DFT results

AlAs [F-43m], Mg on Al's site at the Al core of the 90° Shockley partial, Burgers vector 1/6⟨112⟩, line along ⟨110⟩, glide plane (111), core structure: glide set, with the double-period reconstruction, one defect per 16.1 Å of line; HSE06 on r²SCAN geometries (remark: the same calculation in r2SCAN missed its lab check in Si; includes the potential of a charged line, which depends on the cell); binding energy to the dislocation (positive = attractive) at a Fermi level 0.94 eV above the VBM 1.03 eV; binding energy to the dislocation (positive = attractive) at a Fermi level 1.68 eV above the VBM 0.14 eV
gallium monoarsenide [F-43m, cubic], substitutional Fe on the Ga site at a perfect screw dislocation, Burgers vector 1/2⟨110⟩, line along ⟨110⟩, core structure: glide set, reconstructed with a double period, one defect per 16.0 Å of line; DFT-r2SCAN (remark: this method missed its lab check in Si); dislocation binding energy of the defect with charge -1, positive if attractive 0.49 eV; dislocation binding energy of the defect with charge 0, positive if attractive 0.26 eV
carborundum [F-43m, cubic], N_Si at the C core of the 90° Shockley partial dislocation, Burgers vector 1/6⟨112⟩, line along ⟨110⟩, glide plane (111), core structure: glide set, with the double-period reconstruction, one defect per 12.3 Å of line; DFT-r2SCAN (remark: this method missed its lab check in Si); dislocation binding energy of the defect with charge +1, positive if attractive 3.42 eV; dislocation binding energy of the defect with charge 0, positive if attractive 3.65 eV
gallium monophosphide [F-43m, cubic], Si_P at the Ga core of the perfect 60° dislocation, Burgers vector 1/2⟨110⟩, line along ⟨110⟩, glide plane (111), core structure: glide set, with a 5/7 ring and a single period, one defect per 15.4 Å of line; HSE06 on r²SCAN geometries (remark: the same calculation in r2SCAN missed its lab check in Si; includes the potential of a charged line, which depends on the cell); dislocation binding energy of the defect with charge -1, positive if attractive 0.78 eV
indium monophosphide [F-43m, cubic], substitutional Mn on the In site at the In core of the undissociated 60° dislocation, Burgers vector 1/2⟨110⟩, line along ⟨110⟩, glide plane (111), core structure: glide set, with a 5/7 ring and a single period, one defect per 16.7 Å of line; DFT-r2SCAN (remark: this method missed its lab check in Si; includes the potential of a charged line, which depends on the cell); dislocation binding energy of the defect with charge -1, positive if attractive 0.26 eV
Si [Fd-3m], interstitial Ge at the Frank partial of interstitial type, Burgers vector 1/3⟨111⟩, line along ⟨110⟩, fault plane (111), core structure: 5/7 ring, with every atom fourfold, one defect per 15.4 Å of line; HSE06 on r²SCAN geometries (remark: the same calculation in r2SCAN missed its lab check; the core shifts or is rebuilt, so it depends on the defects' spacing); Eb to the dislocation (Eb > 0 attractive), EF at midgap, q_core = 0, q_bulk = +2 2.96 eV; dislocation binding energy of the defect with charge 0, positive if attractive 3.06 eV
aluminium nitride [P6₃mc, hexagonal], Y_Al at an (a+c)-type threading mixed dislocation, b = 1/3⟨11-23⟩, line direction [0001], slip plane (1-100), lowest-energy core found, one defect every 10.0 Å along the line; dielectric-dependent r²SCAN hybrid on r²SCAN geometries (remark: the same calculation in r2SCAN missed its lab check in Si; may not be converged with the cell's size); dislocation binding energy of the defect with charge 0, positive if attractive 2.81 eV
gallium mononitride [P6₃mc, hexagonal], Ga vacancy at the perfect basal screw dislocation, Burgers vector 1/3⟨11-20⟩, line along ⟨11-20⟩, core structure: shuffle set, in the middle of a six-membered ring, one defect per 12.7 Å of line; DFT-r2SCAN (remark: this method missed its lab check in Si; the core shifts or is rebuilt, so it depends on the defects' spacing); dislocation binding energy of the defect with charge -3, positive if attractive 2.05 eV
C [Fd-3m], Sn on C's site at the 90° Shockley partial, Burgers vector 1/6⟨112⟩, line along ⟨110⟩, glide plane (111), core structure: glide set, with the double-period reconstruction, one defect per 10.1 Å of line; DFT-r2SCAN (remark: this method missed its lab check in Si; the core shifts or is rebuilt, so it depends on the defects' spacing); dislocation binding energy of the defect with charge 0, positive if attractive 5.01 eV
elemental tantalum [Im-3m, cubic], Cr_Ta at a ⟨100⟩-type edge dislocation, dislocation with b = ⟨100⟩ lying along ⟨011⟩ in the (011) slip plane, defect–image distance 9.3 Å along the line; RPBE on PBEsol geometries (remark: the same calculation in r2SCAN missed its lab check); defect–dislocation interaction energy, with attraction counted as positive 1.17 eV
germanium [Fd-3m, cubic], F_i at the Lomer dislocation, Burgers vector 1/2⟨110⟩, line along ⟨110⟩, glide plane (001), core structure: 5/7 ring, one defect per 16.1 Å of line; HSE06 on r²SCAN geometries (remark: the same calculation in r2SCAN missed its lab check in Si; an electronic state is unsure; the crystal between the cell's cores is strongly sheared); binding energy to the dislocation (positive = attractive) at a Fermi level 0.05 eV above the VBM 1.15 eV; binding energy to the dislocation (positive = attractive) at a Fermi level 0.14 eV above the VBM 1.15 eV
gallium(III) antimonide [F-43m, cubic], Ga-site Cu in the core of the 30° Ga-core Shockley partial, Burgers vector 1/6⟨112⟩, line along ⟨110⟩, glide plane (111), core structure: glide set, with its core atoms paired along the line, one defect per 17.3 Å of line; dielectric-dependent r²SCAN hybrid on r²SCAN geometries (remark: the same calculation in r2SCAN missed its lab check in Si; an electronic state is unsure); Eb to the dislocation (Eb > 0 attractive), EF at midgap, q_core = 0, q_bulk = -2 0.13 eV